First-principles data

DFT-r2SCAN predicts that a Si vacancy with N in place of C beside it near the interface of nitrided SiO2 on the polar faces of 4H-SiC (interface 1 of nitrided SiO2 on Si-face 4H-SiC (0001), 3.2 Å into the 4H-SiC) (remark: one site in one model; shallow levels aren't counted; the defect moves or rebonds away from this site; includes a wider rearrangement of the stack; its rebonding leaves an atom further out short of a bond; a broken-symmetry spin state) has a thermodynamically stable charge state with EF at the 4H-SiC valence band maximum of 3 e and a stable charge state at the CBM of 4H-SiC of -3 e.